| crystal | method | remark | result |
|---|---|---|---|
| breakup of the free negative ion GeFCl2⁻ into GeFCl⁻ and Cl fragments | ωB97M-V//ωB97X-D3(BJ) | not checked against measurements | dissociation energy at 0 K 4.52 eV |
| dissociation equilibrium [LaF(H2O)8]²⁺ ⇄ H⁺ + [LaF(OH)(H2O)6]⁺ + H2O in aqueous medium | r2SCAN-D4/SMD//B3LYP-D4 with no outer waters and a literature proton hydration energy | the same calculation in ωB97M-V/SMD missed its lab check; the method's mean absolute error on like measurements is 4.0 log units | acid ionization constant (pK_a) at 25 °C 13.7 |